First-principles data

ScTaNO (P-6m2), on the lattice of ScTaCO; DFT-PBEsol; density of states N(E) averaged over approximately E_F ± 0.2 eV: 0.659 states/eV per atom